Calculated properties

the second intermediate in the aqueous cleavage of the Si-N bond of Si(OSi(OH)3)(OH)2-NHSiH3 (a cluster model of nitride with silica on it) by water (helped by NH3), 3 further explicit waters, etchant at 1 mol/L, associative path; at this point: adduct by ωB97M-V/SMD//B3LYP-D4 -> Si-N Wiberg bond order (bond to the leaving group) 0.35, intrinsic atomic orbital charge on the central Si 1.86 e, intrinsic atomic orbital charge on the leaving N -0.93 e
Σ7 (321)[-111] symmetric tilt boundary in fcc Au doped substitutionally with K, 0 K tensile test normal to the grain boundary with no lateral cell relaxation, one K atom for every 0.32 nm² of boundary, 44-site bicrystal model measuring 5.1 Å in its narrowest direction with a boundary every 12 Å by GGA-PBEsol (remark: not checked against measurements; the boundary with K gave way in part first, so it may depend much on the loading steps; less sure, as a step didn't converge) -> change in the ideal tensile strength from the clean boundary's -39.9 %